1. tetragonal V6Pd16Ge7 in I-42m: DFT-PBE net magnetic moment 0.00 μB/atom
2. monoclinic Ag2NiSn in Pm, +2.4% (001) biaxial strain: DFT-PBE density of states within about 0.2 eV of the Fermi level 0.402 states/eV per atom, energy relative to the unstrained cell 6.329 meV/atom, mean in-plane stress, positive in tension 2.301 GPa
3. cubic LiZnAuSn in F-43m: PET-OMat-S (machine-learned potential) (remark: without LO-TO splitting) highest zone-center phonon frequency 246 cm-1
4. hexagonal HgZnS2 in P-6m2: DFT (LDA) formation energy -0.42 eV/atom
5. trigonal Ga4Te3Se in P3m1: HSE06@PBE computed band gap 0.88 eV
6. HfZrGeTiO8 in I-4: DFT-PBE hole mass (harmonic mean over directions) 2.127 m_e
7. monoclinic AsPN2I4 in Cm: PBE+D3(BJ) density 3.908 g/cm³, mean distance to the nearest neighbour 2.086 Å, lattice constant a 7.890 Å, lattice constant b 14.17 Å, lattice constant c 4.876 Å, β of the conventional cell 90.56 °
8. rhombohedral MoRh in R-3m, +1% (0001) biaxial strain: DFT-PBE density of states within about 0.2 eV of the Fermi level 0.956 states/eV per atom, mean Fermi velocity 5.717 10⁵ m/s, energy relative to the unstrained cell 4.807 meV/atom, mean in-plane stress, positive in tension 5.350 GPa
9. orthorhombic ZrNbSi2 in Pmmm, pressure: 2.5 GPa: DFT-PBEsol longest distance from Zr to its first shell of neighbours 2.988 Å, change in volume -1.702 %
10. rhombohedral Cr2Te3 (dichromium tritelluride) in R-3: DFT-PBE density 6.429 g/cm³, mean distance to the nearest neighbour 2.724 Å, lattice constant a 6.880 Å, lattice constant c 18.40 Å, mean distance from the Te site to its 4 nearest neighbours 2.745 Å; vs measured: Cr2Te3 (P-31c): density = 7 g/cm³
11. rhombohedral CoZnSi2As2 in R3m: DFT-PBEsol density of states within about 0.2 eV of the Fermi level 0.464 states/eV per atom
12. tetragonal RuWO5 in P4/nmm: DFT-PBEsol density of states within about 0.4 eV of the Fermi level 0.354 states/eV per atom, spin polarisation near the Fermi level -10.14 %, largest spin moment on one atom 0.080 μB, energy relative to the I4mm order -61.16 meV/atom
13. TaVSe5 in Pm, +1% biaxial strain in the (001) plane: PBE+D3(BJ) longest distance from V to its first shell of neighbours 2.347 Å, strain normal to the (001) plane -0.237 %
14. trigonal Ni2AgSn2 in P3m1: SevenNet-l3i5 (machine-learned potential) elastic constant C44 27.01 GPa, Poisson's ratio (Hill average) 0.371, longitudinal speed of sound in a polycrystal 3.927 km/s, transverse speed of sound in a polycrystal 1.776 km/s, elastic Debye temperature 230.1 K
15. trigonal Pb2CGe in P3m1: DFT-PBEsol (remark: without LO-TO splitting) highest zone-center phonon frequency 472 cm-1
16. cubic ThPdSn in F-43m: SevenNet-l3i5 (machine-learned potential) lowest optical phonon at the zone centre (negative if imaginary) 92.62 cm⁻¹